Computed values

the gas-phase dissociation CF3OO → CF3O + O, parent molecule: trifluoromethylperoxyl radical
functional: r2SCAN-D4//ωB97X-D3(BJ)
remark: not checked against measurements
bond dissociation energy at 0 K: 2.68 eV

a-InZnO (In:Zn = 1:2), In atom (neighbours O at 2.09, 2.16, 2.17 and 2.17 Å; nearest metal Zn at 2.99 Å; 1.67 Å from the defect) with the most spin in its sphere at an O vacancy (charge +1; the missing O was bonded to 2 In and 2 Zn; nearest metals In at 1.7 Å, Zn at 2.2 Å, Zn at 2.5 Å, In at 2.6 Å and Zn at 2.9 Å)
functional: HSE06 on r2SCAN geometries
remark: not checked against measurements; a learned potential made the glass; it may ionize in a larger cell; this method's Ga and In couplings were 30 to 70% too small in two measured radicals; the isotropic part lacks core polarization; this form is never the stable one in HSE06
isotropic hyperfine parameter a for In-115: 2854 MHz
¹¹⁵In hyperfine coupling tensor principal component (smallest in magnitude): 2759 MHz
principal ¹¹⁵In hyperfine coupling constant of intermediate magnitude: 2765 MHz
principal hyperfine parameter Aii of ¹¹⁵In (largest in magnitude): 3039 MHz

Al (Fm-3m), N migration by the interstitial mechanism
functional: r2SCAN + harmonic transition-state theory
remark: this method missed its lab check on diffusivities
log₁₀ D (D in m²/s) at 100 °C: -20.1
log₁₀ D (D in m²/s) at 400 °C: -13.8
log₁₀ D (D in m²/s) at 800 °C: -10.8
diffusion activation energy Q (from the slope of the Arrhenius plot at 400 °C): 1.06 eV
log10 D0 (D0 in m²/s, T = 400 °C): -5.8

gas-phase ion-pair formation e⁻ + WO2(OH)(OtBu) → WO2(OH)⁻ + OtBu⁺ (rearranged) + e⁻
functional: B2GP-PLYP-D3(BJ)//ωB97X-D3(BJ)
remark: not checked against measurements
reaction threshold energy from thermochemistry at 0 K: 8.74 eV

monoclinic GaInO4Zn (P2/m, no. 10), Li dopant on a Zn site adjacent to a Hf dopant on an In site, ordered cation arrangement, most stable geometry at each charge q
functional: DD-r2SCAN
remark: not checked against measurements
lowest eigenvalue of the elastic dipole tensor in charge state 0 (positive for lattice expansion): -6.0 eV
intermediate eigenvalue of the elastic dipole tensor in charge state 0 (positive for lattice expansion): -4.5 eV
largest eigenvalue of the defect force-dipole tensor at charge 0 (positive when the defect expands the lattice): -1.8 eV

free-standing (011) slab of polar orthorhombic (Pca21) Hf0.5Zr0.5O2 with 12 cation layers, polar along c, Hf and Zr ordered in alternate layers, positive face with 3 adsorbed H2O minus 1 H⁺, negative face with 3 adsorbed H2O plus 1 H⁺, all per 37 Å²
functional: r2SCAN+rVV10
remark: not checked against measurements; rough, as the bare film leaves this phase
reaction energy per cell of the bare film taking up H2O (negative when exothermic): -8.903 eV

tungsten substituted for one ruthenium atom 0.2 Å beneath the CsCl-type RuSi(110) surface terminated by both ruthenium and silicon
functional: rev-vdW-DF2
remark: this method missed its lab check on pure metals
substitutional energy of W at the Ru site (μ_W and μ_Ru from the pure solids): 1.63 eV
energy of the impurity at this site relative to the same kind of site 4.2 Å deep (negative means more stable here): -0.15 eV

missing oxygen atom in amorphous In-Ga-Zn oxide with In, Ga and Zn in the atomic ratio 1:2:1, structure 8, 171 atoms per cell
functional: r2SCAN
remark: a learned potential made the glass; not checked against measurements
mean O-site energy relative to the most stable form identified, over all O sites, +2 charge state, local relaxations only: 1.55 eV
standard deviation of the energy among all O sites at charge state +2 after local relaxation only: 0.82 eV

polar orthorhombic HfO2 (space group 29) with a cation-site Ti fraction of 12.5%, (111)-oriented film, ε = -2% (biaxial), one Hf28Ti4O64 special quasirandom structure, monodomain, x1 along the long cell axis, x3 along P referenced to fluorite
functional: PBEsol
remark: not checked against measurements
33 component of the piezoelectric stress tensor e: -1.67 C/m2
31 component of the piezoelectric stress tensor e: -1.60 C/m2
32 component of the piezoelectric stress tensor e: -1.70 C/m2
15 component of the piezoelectric stress tensor e: -0.26 C/m2
24 component of the piezoelectric stress tensor e: 0.86 C/m2

zinc-blende GeSi (F-43m, no. 216), Li dopant on a Ge site, using elemental reference phases for the atomic chemical potentials
functional: rev-vdW-DF2 with HSE06 band edges
remark: not converged with the cell's size; not checked against measurements
formation energy with the Fermi level at midgap: 1.94 eV
thermodynamically stable charge state at EF = E_VBM + Eg/2: -1 e

initially bare MgO(100) with 0.7 O per nm² removed and 2 Br put in place of each, reaction O(surface) + 2 HBr(g) → 2 Br(surface) + H2O(g), 1.41 nm² surface cell
functional: HSE06//r2SCAN+rVV10
remark: not checked against measurements
average reaction energy from zero to this coverage: -0.84 eV

amorphous In-Ga oxide (In:Ga = 1:5), Ga atom (neighbours O at 1.86, 1.86, 1.96, 2.01 and 2.02 Å; nearest metal Ga at 2.81 Å; 2.97 Å from the defect) at interstitial H (charge +1; as a hydroxyl; nearest metals Ga at 2.4 Å, Ga at 2.5 Å, In at 2.7 Å, Ga at 2.8 Å and Ga at 3.0 Å)
functional: HSE06 ΔSCF on r2SCAN geometries
remark: not checked against measurements; a learned potential made the glass; without the cell's charged background, about 0.2 eV higher per unit of positive charge
gallium 2p core-level binding energy minus its mean value in the film without defects: -0.17 eV

gas-phase reaction Rh(CH2CHCH2)3 → Rh(CH2CHCH2)2 + CH2CHCH2
functional: a collision-limit estimate on r2SCAN-D4//PBE0-D3(BJ) with Lindemann falloff
remark: not checked against measurements
log10 of the upper limit to the rate constant in s⁻¹ at 300 °C in 100 Pa of N2: 1.0

CO adsorbed on W(110)-(2×1)-O with 0.5 ML O in threefold hollows, not dissociated, surface concentration 0.88E14 cm-2
functional: RPBE
remark: not checked against measurements
adsorbate binding energy Eb (more negative = stronger binding): -0.97 eV

the product complex of the gas-phase protolysis Co(acac)2 + HCl → Co(acac)Cl + Hacac, quartet; Hacac: acetylacetone (enol), acac: acetylacetonate
functional: r2SCAN-D4//ωB97X-D3(BJ)
remark: not checked against measurements
ΔH(298 K) relative to separated reactants: -54.9 kJ/mol

gaseous Ga(EtCp)Me2⁻, doublet, anion of: (ethylcyclopentadienyl)dimethylgallium
functional: ωB97X-D3(BJ)
Hirshfeld charge of the gallium atom: 0.17 e
net charge on the EtCp moiety from Hirshfeld population analysis: -0.58 e
Hirshfeld charge q of the least positively charged methyl ligand: -0.31 e
most positive sum of stockholder (Hirshfeld) atomic charges over one methyl ligand: -0.29 e
Hirshfeld spin population on the Ga atom: 0.65
Hirshfeld spin population on the ethylcyclopentadienyl ligand: 0.17

amorphous HfO2 sandwiched between TiN(001) electrodes with 5.2 additional O atoms/nm², mean line of the regular Ti atoms inside the electrode in a stack
functional: r2SCAN ΔSCF
remark: one small model of the interface; the stack has a lower, rebuilt form
Ti 2p3/2 XPS peak position in binding energy (EF = 0, calibrated to one measured peak): 455.06 eV

bare (100) face of TiN, Mo(C6H6)2 adsorbed on a full inhibitor layer of acetylacetone (enol) (bound by Hacac → C5H7O2* + ½ H2; 3.4 per nm²), 1.78 nm² supercell
functional: r2SCAN+rVV10
remark: its electronic state is in doubt
minimum distance between hydrogen atoms of the molecule and hydrogen atoms of the inhibitors: 2.20 Å
Δz of the precursor's Mo from the undisturbed layer's top heavy atom, positive above it: 3.7 Å
Bader net charge of the adsorbate: 0.00 e

hydroxylated (-111) surface of monoclinic ZrO2 with 4.5 bridging OH groups per nm², C atom (in C5H9O2; bonded to 4 C) of reacted tBuCOOH (split into C5H9O2 (on Zr) and H (on O)), coverage = 0.75/nm2
functional: HSE06 ΔSCF on r2SCAN+rVV10 geometries
remark: its lab check passed, but had no case like this; other products may be lower
C 1s core ionization energy (relative to the vacuum level of the surface with no adsorbate, calibrated using one experimental peak): 290.32 eV

SiO2 (amorphous, OH surface density 4.1/nm²), etch step (*O)2Si(OH)2 + H2O(g) + H2O(g) → (*O)Si(OH)3 + *OH + H2O(g) (H2O breaking the Si-O back bond, with a second H2O as the proton's relay; once the site has reacted with 1 H2O), Si site, reactant r(Si-O) = 1.61, 1.63, 1.63, 1.63 Å, rupture of the 1.63 Å bond, A_cell = 1.45 nm²
functional: r2SCAN+rVV10
remark: one patch of a glass that a learned potential made; one site of one small amorphous model; the surface is metastable, as it has a lower form
barrier ZPE correction (referenced to the adsorbed initial state): -0.02 eV
transition-state ZPVE relative to that of the separated reactants: 0.20 eV
zero-point energy correction to the co-adsorption energy of the two reactant molecules: 0.23 eV
ZPE correction to the reaction energy (separated reactants → separated products): 0.09 eV

N-substituted 3C-SiC (F-43m) at a doping level of 1.8×10²¹ atoms/cm³ (3.7% of Si lattice positions), periodic doping, neutral charge state, lattice vectors held at pristine r2SCAN values, 3m symmetry at the dopant, SOC off
functional: TASK on r2SCAN geometries
remark: not checked against measurements; the valence band edge is ill-defined
calculated average position of the spin-minority impurity-derived gap band with respect to the valence band top: 0.32 eV
calculated minority-spin in-gap impurity band minimum (energy above the VBM): -0.28 eV
calculated E_top − E_VBM of the minority-spin in-gap impurity band: 0.74 eV
electron filling of the in-gap impurity band (minority spin): 100 %
dopant (N) contribution to the spin-minority defect band in the gap: 18 %
weight of the minority-spin in-gap impurity band on the neighbors of N: 27 %

SrTiO3 perovskite (2 In_Ti + 1 O vacancy per 8 f.u.), lowest-energy configuration found, zero stress, space group P1, pseudocubic axes a ≤ b ≤ c, single-domain response at 0 K and constant strain
functional: r2SCAN+rVV10 with PBEsol's Born charges and ε∞
remark: this method missed its lab check; the cell is polar, so this may be a frozen ferroelectric's response; omits the quantum motion that keeps real SrTiO3 non-polar
a-axis relative permittivity between −1 and +1 MV/cm: 98.9
induced dipole moment per unit volume along a at 1 MV/cm (stiffer bias polarity): 7.46 μC cm⁻²
a-axis stored energy density U at 1 MV/cm for the stiffer polarity: 3.15 J/cm³
induced polarization along the a axis at 1 MV/cm for the softer field polarity: 9.88 μC cm⁻²
energy-storage density W at E = 1 MV/cm (E ∥ a, softer sense): 4.14 J/cm³

AsH3 adsorbate on θ-TaN(0001) with 100% NH occupancy of the next N layer sites, not dissociated, surface concentration 1.12E14 cm-2
functional: r2SCAN+rVV10
remark: not checked against measurements; an idealized termination
adsorbate binding energy Eb (more negative = stronger binding): -0.23 eV

COH* dissociation to CO* + H* on the RhAl(110) surface exposing both Al and Rh
functional: harmonic transition-state theory on optB88-vdW//rev-vdW-DF2
remark: the same calculation in rev-vdW-DF2 missed its lab check on barriers
base-10 logarithm of the forward reaction rate constant in s⁻¹ at 200 °C: 5.8
base-10 logarithm of the forward reaction rate constant in s⁻¹ at 300 °C: 7.2
base-10 logarithm of the forward reaction rate constant in s⁻¹ at 400 °C: 8.1
log10 of the site-normalized backward rate constant in s⁻¹ at unit coverages, 300 °C: -8.1

amorphous In2O3, O atom (bonded to 3 In; to 4 In without the defect; 3.86 Å from the defect) at interstitial H (charge -1; as a hydroxyl; nearest metals In at 2.6 Å, In at 2.7 Å, In at 2.8 Å, In at 2.8 Å and In at 3.1 Å)
functional: HSE06 on r2SCAN geometries
remark: such values missed their lab check; a learned potential made the glass; it may ionize in a larger cell; metals trap two of the electrons, and in HSE06 such forms are almost never as stable as charge +1; includes a lasting rearrangement of the glass
C_Q(¹⁷O): 5.26 MHz

gaseous Mn(O2CH)2⁺, quintet, cation of: bis(formato)manganese
functional: ωB97X-D3(BJ)
Hirshfeld charge of the manganese atom: 0.84 e
Hirshfeld charge on each formato ligand: 0.08 e
Hirshfeld spin population on the Mn atom: 3.90
Hirshfeld spin population on each formato ligand: 0.05

cubic NZr (Fm-3m, no. 225), V_Zr–Cl complex, 6 N and 4 Zr around the chlorine atom
functional: r2SCAN
shortest Cl-N interatomic distance: 2.34 Å
shortest Cl-Zr interatomic distance: 2.75 Å
distance from Cl to the nearest ideal Zr lattice site (vacant): 0.50 Å

gas-phase reaction Ga(hfac)3 → Ga(hfac)2 + hfac, hfac: hexafluoroacetylacetonato
functional: a collision-limit estimate on r2SCAN-D4//PBE0-D3(BJ)
remark: not checked against measurements
log10(k∞,max/s⁻¹) at 200 °C: -20.0
log10(k∞,max/s⁻¹) at 300 °C: -12.7
log10(k∞,max/s⁻¹) at 400 °C: -7.6

ferroelectric Pca2_1 Hf0.5Zr0.5O2(001) film sandwiched between Pt(111) electrodes under short-circuit conditions, 8 cation layers, ordered alloy, fcc Pt strained to match the film, abrupt interfaces, single domain, polarization referenced to cubic fluorite, layers numbered along the polarization direction
functional: r2SCAN+rVV10
remark: not checked against measurements; the electrode is strained by up to 5.7%; an electrode reconstructed
mean Bader charge per cation in cation plane 1: 2.62 e
mean Bader charge per cation in cation plane 2: 2.67 e
mean Bader charge per cation in cation plane 3: 2.67 e
mean Bader charge per cation in cation plane 4: 2.67 e
mean Bader charge per cation in cation plane 5: 2.67 e
mean Bader charge per cation in cation plane 6: 2.67 e

aqueous conversion of [Ge(HPO4)(OH)4]²⁻ (trigonal bipyramidal, singlet, ligand bound by 1 phosphoryl O, protonated at phosphoryl O) to [Ge(HPO4)(OH)4(H2O)]²⁻ (octahedral, singlet, ligand bound by 1 phosphoryl O, protonated at phosphoryl O), balanced by liquid water; ligand, in any protonation state: phosphate
functional: PBE0-D3(BJ)/SMD//B3LYP-D4 with no outer waters
remark: not checked against measurements
standard Gibbs energy change at 25 °C: 28.9 kJ/mol

InGaZnO4 (R3m) with Zr on 25% of the Zn sites (3.1×10²¹ cm⁻³), crystal with Ga and Zn in separate layers, periodic array of neutral dopants, at the undoped r2SCAN lattice, no spin-orbit coupling
functional: HSE06 on r2SCAN geometries
remark: not checked against measurements
ΔEC on doping (host-core aligned): -0.560 eV
CBM spectral weight: 95 %
Zr contribution to the conduction band minimum: 1.6 %

substitutional Ru on the Mo site in amorphous Mo2C, mean of the per-site values
functional: r2SCAN
remark: not checked against measurements; a learned potential made the glass; some hops differ from the host atom's; sites were chosen for an easy hop of the host's atom
Eb(solute–V_Mo), neighbouring pair, positive for attraction: 0.15 eV
Ea(vacancy hop) − Ea(Mo self-hop), from barrier difference minus vacancy binding: -0.15 eV